First-principles data

With HISS, we obtain for RuTa6V (space group No. 139) a DOS within ~0.4 eV of EF of 0.756 states/eV per atom. Calculations on neutral Fe(Ga) in Fe6GaIr (space group No. 166) (32 atoms per supercell) with DFT-PBEsol yield a DOS within ~0.4 eV of EF of 0.841 states/eV per atom, an electron spin polarization in an energy window around EF of -8.28 %, a net spin magnetization integrated over the cell of 62.62 μB and a maximum spin magnetic moment on a single atom of 2.638 μB. Calculations on Al substituting for V in 1T-VS2 (space group P-3m1) (1 in 9) with DFT (LDA) yield a DOS within ~0.4 eV of EF of 0.639 states/eV per atom, an electron spin polarization in an energy window around EF of 9.69 %, a net spin magnetization integrated over the cell of 3.25 μB and a maximum spin magnetic moment on a single atom of 0.482 μB. With r2SCAN+rVV10, we obtain for Sb(Ta) in Ba3LaO9Ta2 (space group No. 164) (1/6 substitution) (remark: doubtful: the average over energy may be far from the value at the Fermi level itself, and can even change the other way) a DOS within ~0.4 eV of EF of 0.152 states/eV per atom. Calculations on S2SiSnY4 (space group No. 119) with HISS yield a DOS within ~0.4 eV of EF of 0.132 states/eV per atom, an arithmetic mean of the Voigt and Reuss shear moduli of 51.54 GPa, a Young's modulus E in the Hill approximation of 125.6 GPa, a maximum phonon frequency at Γ (simulation cell) of 294.5 cm^-1, a ν_VRH of 0.218 and a vL (polycrystal) of 5.466 km s⁻¹. With AM05, we obtain for IrLaO5 (space group No. 15) a DOS within ~0.4 eV of EF of 0.667 states/eV per atom, an electron spin polarization in an energy window around EF of 12.10 % and a maximum spin magnetic moment on a single atom of 0.540 μB. Calculations on a neutral Rh-on-Sb antisite (4-fold site) in Sr2Rh4GeSb3 (space group P-4m2) (30-atom cell) with DFT-r2SCAN yield a DOS within ~0.4 eV of EF of 0.626 states/eV per atom. With optB88-vdW, we obtain for As3SiTi2 (space group No. 115) a DOS within ~0.4 eV of EF of 0.339 states/eV per atom. With DFT-HSE06, we obtain for a neutral Ta vacancy (13-fold site) in a sheet of Ta2Se (54-atom cell) a DOS within ~0.4 eV of EF of 0.421 states/eV per atom. With DFT-r2SCAN, we obtain for Al(Sn) (site 2 of 2) in Ru4ScSn3 (space group No. 139) (1/12 substitution) a DOS within ~0.4 eV of EF of 0.325 states/eV per atom. With DFT-HSE06, we obtain for Ag7Al5Y (space group No. 5) a DOS within ~0.4 eV of EF of 0.246 states/eV per atom. Calculations on Ti2SiSb3 (space group P-4m2) with DFT-r2SCAN yield a DOS within ~0.4 eV of EF of 0.376 states/eV per atom. With DFT-r2SCAN, we obtain for GaMg3Sn4 (space group No. 47) (remark: doubtful) a DOS within ~0.4 eV of EF of 0.364 states/eV per atom. With DFT-HSE06, we obtain for W substituting for Si (site 2 of 2) in Pd2Si (space group P31m) (1 in 9) a DOS within ~0.4 eV of EF of 0.169 states/eV per atom. Calculations on a neutral La vacancy in LaIr2Zn2B (space group P4/mmm) (24-atom cell) with r2SCAN+D3(BJ)-ATM yield a DOS within ~0.4 eV of EF of 0.338 states/eV per atom. With DFT-r2SCAN, we obtain for Nb substituting for Fe in L10 NiFe (space group P4/mmm) (1 in 16) a DOS within ~0.4 eV of EF of 0.609 states/eV per atom, an electron spin polarization in an energy window around EF of -50.37 %, a net spin magnetization integrated over the cell of 51.55 μB and a maximum spin magnetic moment on a single atom of 3.058 μB.